Computed values

compound & space group & case & functional & remark & true stress at the first instability (by a soft phonon) [GPa] & engineering biaxial strain at the first instability [%] \\
\hline
cubic Rh & Fm-3m, No. 225 & biaxial tension, ε_xx = ε_yy, σ_zz = 0, z ⊥ (100) & r2SCAN & not checked against measurements; run without spin, though a magnetic state lies lower at the highest stress; approximate; only a few wavevectors were tested & 21.7 & 7.2 \\